DD-RSH-CAM predicts that interstitial Al in trigonal Te (space group P3121) (remark: an unsure finite-size correction; a lower state may be missing; spin-orbit coupling matters here, and is left out; this method missed its lab check) has a transition level above valence band (+1/0) of 0.35 eV and a transition level below conduction band (+1/0) of 0.10 eV.